With HSE06 hybrid DFT, we obtain for intermetallic MgY2Rh3(10-10) surface (P-3m1) (12.1 Å film) (remark: doubtful: it includes the strain energy of another functional's geometry) a surface energy of 1.57 J/m2.
Calculations on the (101) surface of LaY5Al4 (P4/mmm) (10.5 Å film) with optB88-vdW (remark: doubtful: it includes the strain energy of another functional's geometry) yield a surface energy of 1.30 J/m2.
With DFT-LDA, we obtain for Ag2HgGeSe2Te2(110) surface (Fmm2) (9.2 Å film) (remark: doubtful: it includes the strain energy of another functional's geometry) a surface energy of 0.47 J/m2.
Calculations on the (110) face of cadmium tin telluride (CdSn4Te5) (I4) (7.0 Å film) with HSE06 hybrid DFT (remark: doubtful: it includes the strain energy of another functional's geometry) yield a surface energy of 0.19 J/m2.
With GGA-PBEsol, we obtain for intermetallic Ru3PtAl4(11-20) surface (R-3m) (10.5 Å film) a surface energy of 2.47 J/m2.
Calculations on the (100) face of cesium vanadium selenide (CsVSe2) (C2/c) (10.5 Å film) with r2SCAN meta-GGA yield a surface energy of 0.20 J/m2.
Calculations on intermetallic PtCu2(101) surface (I41/amd) (10.9 Å film) with PET-OMat-S (machine-learned potential) yield a surface energy of 1.89 J/m2.
With HSE06 hybrid DFT, we obtain for the (10-10) face of tin bismuth telluride (Sn3BiTe4) (R-3m) (5.3 Å film) (remark: doubtful: it includes the strain energy of another functional's geometry) a surface energy of 0.13 J/m2.
With HSE06 hybrid DFT, we obtain for BiAs3Se6(100) surface (P21/m) (21.9 Å film) (remark: doubtful: it includes the strain energy of another functional's geometry) a surface energy of 0.16 J/m2.
With GGA-PBEsol, we obtain for the (11-20) surface of CaTlSbCl6 (P312) (10.5 Å film) a surface energy of 0.19 J/m2.
Calculations on the (100) face of strontium rhodium germanide (SrRhGe3) (I4mm) (6.6 Å film) with PET-OMat-S (machine-learned potential) yield a surface energy of 0.74 J/m2.
With r2SCAN meta-GGA, we obtain for intermetallic NbNi3(001) surface (Pmmn) (4.5 Å film) a surface energy of 2.68 J/m2.
With WC, we obtain for NiSbAs(100) surface (Pmn21) (9.3 Å film) (remark: doubtful: it includes the strain energy of another functional's geometry) a surface energy of 1.09 J/m2.
Calculations on Ag2GeS3(010) surface (Imm2) (11.6 Å film) with HSE06 hybrid DFT yield a surface energy of 0.17 J/m2.
With r2SCAN+D3(BJ)-ATM, we obtain for the (101) surface of anatase TiO2 (I41/amd) (3.5 Å film) a surface energy of 0.68 J/m2. As measured, TiO2 (anatase, I41/amd) has a mean surface energy of 0.7 J/m².
Calculations on Hf3Rh2PdGaAl2(010) surface (Amm2) (18.6 Å film) with PET-MAD-S 1.6 (machine-learned potential) yield a surface energy of 2.28 J/m2.